Computed values

low quartz (SiO2), H(i)–Al(Si) complex, charge +1, spin 1/2, about C1 symmetry, nucleus: O with 1 Si at 1.61 Å and 1 Al at 1.69 Å, 2.65 Å from the atom with the most spin | HSE06 (remark: HSE06, which gave the structure, may spread the hole too far) | isotropic ¹⁷O hyperfine coupling a: -15.3 MHz | axial ¹⁷O hyperfine coupling b (A∥ = a + 2b): -40.3 MHz | quadrupole coupling eQVzz/h of ¹⁷O: 5.03 MHz | field-gradient asymmetry η: 0.30 | net spin on the atom (in its Voronoi cell): 0.244 electrons | net s spin on the atom (in its PAW sphere): 0.004 electrons
monoclinic HfO2, V(O)–V(O) complex, charge -1, spin 1/2, on the O site with 4 Hf at a mean 2.20 Å and the O site with 4 Hf at a mean 2.20 Å, about Ci symmetry, nucleus: O with 3 Hf at 2.04 to 2.13 Å, 3.69 Å from the atom with the most spin, mean of 2 alike | HSE06 | isotropic ¹⁷O hyperfine coupling a: -3.31 MHz | axial ¹⁷O hyperfine coupling b (A∥ = a + 2b): -0.54 MHz | quadrupole coupling eQVzz/h of ¹⁷O: -0.65 MHz | field-gradient asymmetry η: 0.48 | net spin on the atom (in its Voronoi cell): 0.016 electrons | net p spin on the atom (in its PAW sphere): 0.002 electrons
sapphire (Al2O3), V(Al)–Ge(Al) complex, charge 0, spin 1, about C1 symmetry, nucleus: O with 4 Al at 1.86 to 2.04 Å, 2.3 Å from the atom with the most spin, mean of 2 alike | r2SCAN on HSE06 geometries (remark: the ground state is unsure; in a test radical the isotropic part was over 25% off the all-electron value) | isotropic ¹⁷O hyperfine coupling a: -17.5 MHz | axial ¹⁷O hyperfine coupling b (A∥ = a + 2b): -11.7 MHz
wurtzite ZnO (space group P6_3mc), V(Zn)–Cu(Zn) complex, charge +1, spin 2, about C1 symmetry, nucleus: O with 3 Zn at 2.01 Å, 5.11 Å from the atom with the most spin | PBEsol on HSE06 geometries (remark: the ground state is unsure; sensitive to the k-mesh) | isotropic ¹⁷O hyperfine coupling a: -4.65 MHz | axial ¹⁷O hyperfine coupling b (A∥ = a + 2b): -13.8 MHz | quadrupole coupling eQVzz/h of ¹⁷O: -2.71 MHz | net spin on the atom (in its Voronoi cell): 0.416 electrons